{"compound": "TaCoNi", "space_group": "I4mm", "system": "(100) surface, 4.7 Å film", "method": "EAM (force field)", "γ_surf [J/m^2]": 2.22}
{"compound": "Co2IrNi3GeSi5", "space_group": "#25", "method": "r2SCAN meta-GGA", "average distance between Ir and its 6 nearest neighbours [angstrom]": 2.496}
{"compound": "D022 NbPd3", "space_group": "#139", "system": "chromium-on-palladium substitution (site 2 of 2), 1 in 27", "method": "DFT (PBEsol)", "ΔE_sub [eV]": 1.54}
{"compound": "TmNi2P2", "space_group": "#139", "system": "(100) surface, 3.8 Å film", "method": "PBEsol+U", "N(E) within ~0.2 eV of EF [states/eV per atom]": 0.302, "spin polarisation of the electronic states near the Fermi level [%]": 0.86, "maximum atom-resolved spin moment [μ_B]": 1.008}